Simulation summary

formula & system & method & remark & result \\
\hline
interstitial O atom near the interface of a Si$_4$O$_5$N$_2$ layer on Si(001) & in a-Si$_4$O$_5$N$_2$, 2.7 Å from interface 1, nearest neighbours 1 N + 1 Si (q = 0) and 2 Si (q = -2) & TASK & one site in one model; one charge is only metastable; not converged with the cell's size; the same calculation in HSE06 missed its lab check & 0/-1 CTL with respect to the VBM of Si -0.23 eV \\
N_Si near the HfO$_2$/Si(001) interface & d = 1.8 Å into Si, interface 1: upper Si(001)/HfO$_2$ & r2SCAN meta-GGA & one site in one model; one charge is only metastable; includes a wider rearrangement of the stack; its rebonding leaves an atom further out short of a bond; the same calculation in HSE06 missed its lab check & -1/-2 CTL with respect to the VBM of Si 2.40 eV \\
O_i near the interfaces of the Hf$_{0.5}$Zr$_{0.5}$O$_2$/SiO$_2$/Si(001) stack & 0.7 Å into the amorphous SiO2 from interface 2, the first interface of SiO2 with Hf0.5Zr0.5O2, bonded to 1 Hf + 2 Zr at charge 0, bonded to 1 Hf + 2 Si at charge -2 & r2SCAN meta-GGA & one site in one model; one charge is only metastable; its depth differs with its charge; the same calculation in HSE06 missed its lab check & -1/-2 CTL with respect to the VBM of Si -3.04 eV \\
O_i near the interfaces of the HfO$_2$/SiO$_2$/Si(001) stack & 0.9 Å into the amorphous HfO2 from interface 2, the first interface of SiO2 with HfO2, bonded to 1 Hf + 1 O + 1 Si at charge 0, bonded to 1 Hf + 2 Si at charge -2 & HISS & one site in one model; one charge is only metastable; includes a wider rearrangement of the stack; the defect moves or rebonds away from this site; not converged with the cell's size; its depth differs with its charge; the same calculation in HSE06 missed its lab check & 0/-1 CTL with respect to the VBM of Si -0.28 eV; 0/-2 CTL with respect to the VBM of Si -0.86 eV; -1/-2 CTL with respect to the VBM of Si -1.43 eV \\